Simulation summary

## HfSiO4 in I41/amd, Fe on Hf's site, net spin 5 μB at charge -1 and 4 μB at charge -2
HISS results
remark: such values missed their lab check
Franck–Condon relaxation energy in charge state -1 after a vertical transition from charge state -2: 1.00 eV
Huang–Rhys factor in charge state -1, starting from the geometry of charge state -2: 17
ħΩ (charge -1, -1/-2 configuration coordinate): 49 meV
Franck–Condon relaxation energy in charge state -2 after a vertical transition from charge state -1: 1.00 eV
Huang–Rhys factor in charge state -2, starting from the geometry of charge state -1: 18
ħΩ (charge -2, -1/-2 configuration coordinate): 47 meV

## periclase (MgO), rhenium atom occupying a magnesium lattice site, M_tot = 1 μ_B at q = +4, M_tot = 2 μ_B at q = +3
DD-r²SCAN results
remark: an unsure charge correction; such values missed their lab check
Franck–Condon relaxation energy in charge state +4 after a vertical transition from charge state +3: 1.19 eV
Huang–Rhys factor in charge state +4, starting from the geometry of charge state +3: 15
ħΩ (charge +4, +4/+3 configuration coordinate): 78 meV
Franck–Condon relaxation energy in charge state +3 after a vertical transition from charge state +4: 1.23 eV
Huang–Rhys factor in charge state +3, starting from the geometry of charge state +4: 16
ħΩ (charge +3, +4/+3 configuration coordinate): 75 meV

## zinc-blende GaP, niobium atom occupying a gallium lattice site, M_tot = 2 μ_B at q = 0, M_tot = 1 μ_B at q = -1
DFT-r2SCAN results
remark: the spin is unsure; such values missed their lab check
Franck–Condon relaxation energy in charge state 0 after a vertical transition from charge state -1: 0.08 eV
Huang–Rhys factor in charge state 0, starting from the geometry of charge state -1: 2.8
ħΩ (charge 0, 0/-1 configuration coordinate): 23 meV
Franck–Condon relaxation energy in charge state -1 after a vertical transition from charge state 0: 0.07 eV
Huang–Rhys factor in charge state -1, starting from the geometry of charge state 0: 2.7
ħΩ (charge -1, 0/-1 configuration coordinate): 22 meV

## rutile TiO2 in P42/mnm, Ni on Ti's site, net spin 1 μB at charge -1 and 2 μB at charge -2
HISS results
remark: depends on the cell's size; such values missed their lab check
Franck–Condon relaxation energy in charge state -1 after a vertical transition from charge state -2: 1.22 eV
Huang–Rhys factor in charge state -1, starting from the geometry of charge state -2: 25
ħΩ (charge -1, -1/-2 configuration coordinate): 43 meV
Franck–Condon relaxation energy in charge state -2 after a vertical transition from charge state -1: 1.39 eV
Huang–Rhys factor in charge state -2, starting from the geometry of charge state -1: 29
ħΩ (charge -2, -1/-2 configuration coordinate): 44 meV

## rutile GeO2 in P42/mnm, Ru on Ge's site, net spin 2 μB at charge 0 and 1 μB at charge -1
DFT-HSE06 results
remark: such values missed their lab check
Franck–Condon relaxation energy in charge state 0 after a vertical transition from charge state -1: 0.74 eV
Huang–Rhys factor in charge state 0, starting from the geometry of charge state -1: 9.2
ħΩ (charge 0, 0/-1 configuration coordinate): 75 meV
Franck–Condon relaxation energy in charge state -1 after a vertical transition from charge state 0: 0.74 eV
Huang–Rhys factor in charge state -1, starting from the geometry of charge state 0: 9.2
ħΩ (charge -1, 0/-1 configuration coordinate): 74 meV

## β-Si₃N₄, germanium atom occupying a silicon lattice site adjacent to a germanium atom occupying a silicon lattice site, M_tot = 0 μ_B at q = 0, M_tot = 1 μ_B at q = -1
DFT-HSE06 results
remark: one charge is never the lowest (negative U); the pair isn't bound at some charges; from an extrapolated curve; such values missed their lab check
Franck–Condon relaxation energy in charge state -1 after a vertical transition from charge state 0: 1.40 eV
Huang–Rhys factor in charge state -1, starting from the geometry of charge state 0: 32

## 4H-SiC in P63mc, As on Si's site next to B on C's site, on the quasi-cubic site of C and the quasi-cubic site of Si, net spin 1 μB at charge +1 and 0 μB at charge 0
DD-r²SCAN results
remark: such values missed their lab check
Franck–Condon relaxation energy in charge state +1 after a vertical transition from charge state 0: 0.29 eV
Huang–Rhys factor in charge state +1, starting from the geometry of charge state 0: 4.3
ħΩ (charge +1, +1/0 configuration coordinate): 55 meV
Franck–Condon relaxation energy in charge state 0 after a vertical transition from charge state +1: 0.38 eV
Huang–Rhys factor in charge state 0, starting from the geometry of charge state +1: 5.3
ħΩ (charge 0, +1/0 configuration coordinate): 65 meV

## monoclinic HfO2 in P21/c, Sr on Hf's site next to interstitial Li, net spin 0 μB at charge +1 and 1 μB at charge 0
DD-r²SCAN results
remark: one charge is never the lowest (negative U); such values missed their lab check
Franck–Condon relaxation energy in charge state 0 after a vertical transition from charge state +1: 4.52 eV

## zinc-blende GaAs, boron atom occupying a gallium lattice site adjacent to an arsenic vacancy, net magnetization 0 μB (q = +1), 1 μB (q = 0), metastable geometry for q = 0
HISS results
remark: such values missed their lab check
Franck–Condon relaxation energy in charge state +1 after a vertical transition from charge state 0: 0.22 eV
Huang–Rhys factor in charge state +1, starting from the geometry of charge state 0: 8.4
ħΩ (charge +1, +1/0 configuration coordinate): 26 meV
Franck–Condon relaxation energy in charge state 0 after a vertical transition from charge state +1: 0.16 eV
Huang–Rhys factor in charge state 0, starting from the geometry of charge state +1: 6.7
ħΩ (charge 0, +1/0 configuration coordinate): 23 meV

## 2H-WSe₂ in P6₃/mmc, nitrogen atom occupying a selenium lattice site, M_tot = 1 μ_B at q = 0, M_tot = 0 μ_B at q = -1
DFT-HSE06 results
remark: such values missed their lab check
Franck–Condon relaxation energy in charge state 0 after a vertical transition from charge state -1: 0.03 eV
Huang–Rhys factor in charge state 0, starting from the geometry of charge state -1: 1.4
ħΩ (charge 0, 0/-1 configuration coordinate): 19 meV
Franck–Condon relaxation energy in charge state -1 after a vertical transition from charge state 0: 0.03 eV
Huang–Rhys factor in charge state -1, starting from the geometry of charge state 0: 1.5
ħΩ (charge -1, 0/-1 configuration coordinate): 19 meV

## hexagonal La₂O₃, chromium atom occupying a lanthanum lattice site, M_tot = 1 μ_B at q = +2, M_tot = 2 μ_B at q = +1
DFT-HSE06 results
remark: such values missed their lab check
Franck–Condon relaxation energy in charge state +2 after a vertical transition from charge state +1: 1.23 eV
Huang–Rhys factor in charge state +2, starting from the geometry of charge state +1: 33
ħΩ (charge +2, +2/+1 configuration coordinate): 32 meV
Franck–Condon relaxation energy in charge state +1 after a vertical transition from charge state +2: 1.28 eV
Huang–Rhys factor in charge state +1, starting from the geometry of charge state +2: 35
ħΩ (charge +1, +2/+1 configuration coordinate): 32 meV

## monoclinic Ga₂O₃, lithium atom occupying a gallium lattice site adjacent to an oxygen vacancy, mean bond lengths 1.84 Å to the 4 O neighbours of the Ga site and 1.91 Å to the 3 Ga neighbours of the O site, net magnetization 1 μB at charge +1 and 0 μB at charge 0
HISS results
remark: such values missed their lab check
Franck–Condon relaxation energy in charge state +1 after a vertical transition from charge state 0: 1.38 eV
Huang–Rhys factor in charge state +1, starting from the geometry of charge state 0: 34
ħΩ (charge +1, +1/0 configuration coordinate): 36 meV
Franck–Condon relaxation energy in charge state 0 after a vertical transition from charge state +1: 1.52 eV
Huang–Rhys factor in charge state 0, starting from the geometry of charge state +1: 33
ħΩ (charge 0, +1/0 configuration coordinate): 41 meV